According to a mean-field microkinetic model on RPBE//rev-vdW-DF2 (worse than guessing on published processes), thermal ALD of CoSi2 on Co/Si-terminated CoSi2(110) from Co(EtCp)2, then SiHCl3, then H2 (doses: 10 Pa for 2 s then 100 Pa for 10 s then 100 Pa for 10 s, with 5 s purges) (remark: this model missed its lab check; growth from the precursor alone may be false; the model has no sink for the precursor's carbon, so any that stays limits growth; some by-products' volatility is assumed; etching; that may be false, as this functional puts deposition too far uphill; etching may be this functional's error) has a net Co growth per cycle (400 °C) of -0.20 atoms/nm² and a net Si growth per cycle (400 °C) of -0.39 atoms/nm².
At the level of a mean-field microkinetic model on rev-vdW-DF2 (worse than guessing on published processes), thermal (non-plasma) ALD of Co onto Co(0001) with sequential Co(iPr-amd)2 and H<sub>2</sub>O<sub>2</sub> exposures, Co(iPr-amd)2 first (doses: 10 Pa for 2 s then 100 Pa for 10 s, with 5 s purges, iPr-amd: N,N'-diisopropylacetamidinate) (remark: this model missed its lab check; may miss an oxide, with no Hubbard U; the precursor already loosens a ligand as it lands; the model has no sink for the precursor's carbon, so any that stays limits growth; saturation is unsure, as dense layers rebuild the surface; no growth of Co, with solid Co3O4 favoured; that may be false, as this functional puts deposition too far uphill) shows a net Co growth per cycle (300 °C) of 0.014 atoms/nm².